Computed values

| Crystal | Symmetry | System | Functional | Remark | Result |
|---|---|---|---|---|---|
| P-doped (11$\bar{2}$1)[1$\bar{1}$00] symmetric tilt grain boundary in hcp Ru | - | substituting for Ru, 2.39 solute atoms per nm² | PBEsol + Landauer transport | the same calculation in r2SCAN missed its lab check on pure metals' clean boundaries; may not be converged | change in specific resistance relative to the clean grain boundary 0.217 fΩ m²; AR 0.615 fΩ m²; mean electron reflectivity 48.9 %; Landauer conductance per unit area 0.7960 ×10¹⁵ S/m² |
| tetragonal copper dialuminide | I4/mcm | diffusion of interstitial B, in the fastest direction, along [001], under 1 bar each of B2H6 and H2, as if the solution stayed dilute and no compound formed | PBEsol + harmonic transition-state theory on rescaled r²SCAN geometries and vibrations | not checked against measurements; beyond the dilute limit, so only a formal value | base-10 logarithm of the permeability in atoms per meter per second at 800 °C 21.5 |
| reactant complex of the gas-phase oxidative addition Ir(MeCp) + H2O → IrH(MeCp)(OH) | - | triplet | ωB97X-D3(BJ) | - | O–H distance (bond broken in the reaction) 0.97 Å; O–H Mayer BO (bond cleaved in the reaction) 0.96; r_Ir–O (bond formed during the reaction) 2.19 Å; Mayer bond order of the new Ir–O bond made by the reaction 0.32; r_Ir–H (bond formed during the reaction) 2.65 Å; Mayer bond order of the new Ir–H bond made by the reaction 0.00 |
| dissociation of gaseous HfCl$_{3}$(NH$_{2}$) into HfCl$_{3}$ and NH$_{2}$ | - | - | r²SCAN-D4//ωB97X-D3(BJ) | not checked against measurements | bond cleavage energy at 0 K 4.50 eV |
| InGaZnO$_{4}$ quenched into the amorphous state at 3 K ps⁻¹ | - | O atom (bonded to 2 Ga and 2 Zn; 2.41 Å from the defect) at interstitial H (charge -1; as H on metal; nearest metals Ga at 1.6 Å, Zn at 2.0 Å, Zn at 2.4 Å, Ga at 3.1 Å and Zn at 3.1 Å) | r²SCAN | such values missed their lab check; a learned potential made the glass; usually not the lowest form at this charge | ¹⁷O NMR quadrupolar coupling parameter C_Q 5.07 MHz; EFG asymmetry parameter η 0.61 |
| the Σ3 (55-1)/(117)[1-10] asymmetric tilt grain boundary in fcc Ir | - | - | r²SCAN + Landauer transport | this method missed its lab check | AR 0.438 fΩ m²; mean electron reflectance with the (55$\bar{1}$) grain as the incident side 46.5 %; mean electron reflectance with the (117) grain as the incident side 47.3 %; Landauer conductance per unit area 1.072 ×10¹⁵ S/m² |
| monoclinic HfO2 | P21/c | Pd on Hf's site, net spin 0 μB at charge 0 and 1 μB at charge -1 | r²SCAN | the host also self-traps holes; such barriers missed their lab check, and real ones can be far lower | classical barrier to hole trapping by the defect in charge state -1, from configuration-coordinate curves 0.17 eV; non-radiative hole-capture barrier by Marcus theory, starting from charge state -1 0.12 eV |
| amorphous SiO$_{2}$ film surface with an areal OH density of 4.1/nm² | - | reaction O-H* + TaCl5 → O-TaCl4* + HCl, 1.45 nm² cell, gas at 10 Pa | transition-state theory on ωB97M-V//r²SCAN+rVV10 | r2SCAN+rVV10 missed its lab check on sticking probabilities; a lower path may exist; one patch of a glass that a learned potential made; the saddle may be that of another motion; the slab has a lower form | log10 of the net rate per site in s⁻¹ at 150 °C, ignoring competing reactions 4.1; log10 of the net rate per site in s⁻¹ at 250 °C, ignoring competing reactions 4.1; log10 of the net rate per site in s⁻¹ at 350 °C, ignoring competing reactions 4.0; log10 of the net rate per site in s⁻¹ at 450 °C, ignoring competing reactions 3.9 |
| Si vacancy near the interface of SiO2 on Si(001) under 1.5% biaxial tension | - | 7.6 Å into the Si from interface 1, at a site bonded to 4 Si | HSE | one site in one model | net spin magnetic moment in charge state +2 0.00 Bohr magnetons; shortest Si-Si distance across the vacancy in charge state +2 3.24 Å |
| a shorted capacitor of wurtzite AlN (0001) between B-ended TiB2(0001) electrodes | - | 8 cation planes thick, AlB2-type TiB2 strained to fit the film, abrupt single-domain model, planes counted from the interface that the polarization points away from | r²SCAN+rVV10 | not checked against measurements | N(E$_{F}$) in cation plane 7 0.00078 per eV per cation; N(E$_{F}$) in cation plane 8 0.0050 per eV per cation |
| V | Im-3m | 1/2⟨111⟩ edge dislocation, Burgers vector 1/2⟨111⟩, line along ⟨112⟩, glide plane (110), dipole array with cores 22 Å apart | GGA-PBEsol | not checked against measurements | dislocation core energy with the core cutoff radius set to b 0.287 eV/Å; line energy of the dislocation, sum of core energy and elastic strain energy 0.546 eV/Å; prelogarithmic factor Kb²/4π 0.181 eV/Å; dislocation excess volume per unit length -0.5 Å³/Å |
| gas-phase formation of AlHCl₂ and SiCl(CH₃)₃ from AlCl₃ and SiH(CH₃)₃ via ligand exchange | - | - | transition-state theory with Eckart tunneling on ωB97M-V//ωB97X-D3(BJ) | not checked against measurements | log10 per-collision reaction probability (HPL, 100 °C) -10.7; log10 per-collision reaction probability (HPL, 200 °C) -9.5; log10 per-collision reaction probability (HPL, 300 °C) -8.8; log10 per-collision reaction probability (HPL, 400 °C) -8.2 |
| bare W(110) vs. a-SiO$_{2}$ (4.1 OH/nm²) | - | initial uptake of tetrakis(dimethylamido)zirconium after the inhibitor (dimethylamino)trimethylsilane (100 Pa; a layer with a one-molecule gap in each cell wherever it stays), precursor at 10 Pa | transition-state theory on r²SCAN+rVV10 (no better than guessing on published processes) | this method missed its lab check on sticking probabilities; first steps on ideal surfaces, not a film's selectivity; one patch of a glass that a learned potential made; the slab has a lower form; this approach missed its lab check on selectivity; uptake on SiO2 is rough | log10 of the W(110)/SiO$_{2}$ uptake rate ratio at 150 °C 3.8; log10 of the W(110)/SiO$_{2}$ uptake rate ratio at 250 °C 4.8 |
| amorphous In-Ga-Zn oxide (In:Ga:Zn = 5:1:6) | - | O atom (bonded to 2 Ga and 1 Zn; 3.68 Å from the defect) at interstitial H (charge +1; as a hydroxyl; nearest metals Zn at 2.6 Å, Ga at 2.7 Å, Zn at 2.8 Å, Zn at 2.8 Å and In at 2.9 Å) | LAK on r²SCAN geometries | such values missed their lab check; a learned potential made the glass | ¹⁷O NMR quadrupolar coupling parameter C_Q 4.75 MHz |
| polar orthorhombic HfO$_{2}$ (space group Pca2_1) with 3.12% of the cations replaced by Sc and 1.56% of the anions replaced by H | - | stress-free, one quasi-random Hf31ScO63H cell, single domain, axis 1 the long one and 3 along the polarization as counted from fluorite | GGA-PBEsol | not checked against measurements | e33 -1.27 C/m2; e31 -1.48 C/m2; e32 -1.37 C/m2; e15 -0.23 C/m2; e24 0.64 C/m2 |
| wurtzite GaN with Sc on 33.3% of the cation sites | - | stress-free, one quasi-random Ga32Sc16N48 cell | HSE06 on r²SCAN+rVV10 geometries | this method missed its lab check | calculated E$_{g}$ (counting any defect levels) 3.74 eV |